Computed values

r²SCAN predicts that La2YNbO7 [#40] (remark: doubtful: the cell and its end members may not have kept one structure) has an energy of mixing from La3NbO7 and Y3NbO7 in the Cmcm structure of -14.13 meV/atom.

MACE-MPA-0 (machine-learned potential) gives LaY5Nb2O14 [C2/m] (remark: doubtful: the cell and its end members may not have kept one structure) an energy of mixing from La3NbO7 and Y3NbO7 in the Cmcm structure of -15.29 meV/atom.